Computed values

crystal  space group  system  functional  work function Φ [eV]
cubic IrNbTaTi  F4̄3m, cubic  (1 1 0) surface, 11.2 Å thick  MS-B86bl  4.3